Simulation summary

[RPBE ΔSCF on r2SCAN+rVV10 geometries] clean (010)-oriented NiSi surface (Pnma convention, b shorter than a and c), C atom (bonded to O and Ni, and to Ni of the surface; one of 2 alike) of intact adsorbed Ni(CO)4, coverage 0.89 per nm² (remark: its lab check passed, but had no case like this; the thin slab distorts; the surface is metastable, as it has a lower form; partly dissociated, with a bond stretched by over 18%; at best metastable, as a reacted form is lower): C 1s core-level binding energy (CLBE, Fermi-level reference, aligned to one measured peak) = 285.91 eV
[transition-state theory on r2SCAN+rVV10] (001)-(2×1) surface of Si, clean away from the reaction site, reaction NH2* → NH* + H* (decomposition of an adsorbed fragment; the group's H moves to a surface Si atom that is two bonds from its site, and its N atom bonds to a surface Si atom that is bonded to its site) at the two atoms of one dimer (Si-NH2 and Si-H), 2.36 nm² cell (remark: this method missed its lab check on barriers; a spin crossing wasn't calculated; its electronic state is in doubt): log10 of k in 1/s for the activated step at a temperature of 400 °C = -2.0, log10 of k in 1/s for the activated step at a temperature of 600 °C = 1.4, log10 of k in 1/s for the activated step at a temperature of 800 °C = 3.5, log10 of k in 1/s for the activated step at a temperature of 1000 °C = 5.0